V2Al3 (P4132), (001) surface, 8.3 Å film by GGA-PBEsol => work function 4.26 eV
Ta7Mo (No. 166), neutral Ta vacancy (next to 3 Mo and 11 Ta), periodic cell with 32 atoms by r²SCAN => density of states within about 0.4 eV of the Fermi level 1.125 states/eV per atom
Cd8Hg2Te3SSe6 (Pm) by Stillinger-Weber (force field) => shear modulus (Hill average) 24.55 GPa, Young's modulus (Hill average) 63.17 GPa, highest zone-centre vibration of the computed cell 350.0 cm⁻¹, energy of mixing from Cd4HgS2Se3 and Cd4HgTe2Se3 in the R3m structure 3.503 meV/atom, Poisson's ratio (Hill average) 0.287, longitudinal speed of sound in a polycrystal 3.635 km/s
BaSrNiH4 (No. 63) by HSE => formation energy -0.44 eV/atom
LiLaAu2Zn2 (No. 12) by r²SCAN => density of states within about 0.4 eV of the Fermi level 0.503 states/eV per atom, shear modulus (Hill average) 20.43 GPa, Young's modulus (Hill average) 56.41 GPa, Poisson's ratio (Hill average) 0.381, longitudinal speed of sound in a polycrystal 3.364 km/s, transverse speed of sound in a polycrystal 1.477 km/s
Ti8MoSi3C3 (Cm), middle pair by GGA-PBEsol (remark: doubtful: the reference from which the result counts may be unsound) => interaction energy of the pair (negative for attraction) -0.072 eV
Zr2Ni2P3 (No. 2), substitutional Fe impurity at the Ni site (site 1 of 2), substituted fraction x = 1/8 by r²SCAN => lattice constant a 3.638 Å, lattice constant b 6.981 Å, lattice constant c 8.832 Å, mean distance from the doped site to its 4 nearest neighbours 2.176 Å, change in volume per atom -0.104 %
Ti6GaC (R-3), (11-20) surface, 11.6 Å film by vdW-DF2 (remark: doubtful: it includes the strain energy of another functional's geometry) => surface energy 1.77 J/m2